DFT results

We ran r²SCAN+rVV10 on LaCu2Sb2 [P4/nmm, no. 129] and found that its formation energy is -0.58 eV per atom. When AgZn2AlTe4 [I-42m, no. 121] is calculated with r²SCAN+rVV10, the elongation of the equilibrium shape is 1, the flatness of the equilibrium shape is 1.03, the share of the equilibrium shape on its main form of face is 52 %, the mean surface energy of the equilibrium shape is 0.46 J/m², the formation energy of a 5 nm particle is -0.354 eV per atom and the sphericity of the equilibrium shape is 0.93. We ran PBEsol on CoPd3Si8 [Pm-3m, no. 221] and found that its shear modulus is 26 GPa and its Young's modulus is 74 GPa. We ran HSE06, as a correction to r²SCAN+rVV10 on the (10-10) surface plane of hexagonal InGaO3 and found that its ionisation energy by HSE06 at the most stable face is 7.32 eV and its electron affinity by HSE06 is 3.86 eV. When Ba3Zn5 [P63/mmc, no. 194] is calculated with r²SCAN+rVV10, the formation energy is -0.21 eV per atom. When the (2-1-12) surface plane of MoGaGe [P3212, no. 153] is calculated with r²SCAN, the surface energy is 1.90 J/m². We ran r²SCAN on V5C2 [C2/c, no. 15] and found that its density is 6.25 g/cm³, its energy above competing phases is 42 meV/atom, its cohesive energy is 5.96 eV/atom and its states at Fermi level is 0.39 per eV per atom. When the (110) surface of LiMgCuAl [F-43m] is calculated with r²SCAN, the surface energy is 1.05 J/m². When the (10-10) surface plane of Zr7Pt3 [P63mc, no. 186] is calculated with r²SCAN (remark: on (10−10), next to Zr), the energy of H2S's fragments side by side in r2SCAN is -3.46 eV. We ran the study of a defect (r²SCAN, against HSE06's band edges) on interstitial Br in InAsS4 [I-4, no. 82] and found that its defect's formation energy in mid-gap, under the growth that favours it is 2.14 eV and its interstitial's formation energy in mid-gap, from its element is 1.06 eV. We ran r²SCAN on Fe3Pd4 [C2/m, no. 12] and found that its bulk modulus is 175 GPa. When La8Sc7SbO24 [P-1, no. 2] is calculated with HSE06, the calculated band gap with spin-orbit coupling is 3.16 eV, the density is 5.92 g/cm³ and the energy above competing phases is 59 meV/atom. When TlCu2TaS4 [Ama2, no. 40] is calculated with HSE06, the calculated least direct gap is 2.78 eV. We ran derived from a search for surface states (r²SCAN) on SrAl2O4 [P21] (remark: may differ on a face or cut of like energy) and found that its share of the crystal's semilocal gap that the face keeps is 76 %. When HfTi3N2 [Amm2, no. 38] is calculated with r²SCAN, the shear modulus is 113 GPa and the Young's modulus is 287 GPa. We ran r²SCAN on Al2BiP [I-42d] and found that its electronic permittivity by r2SCAN is 10.63.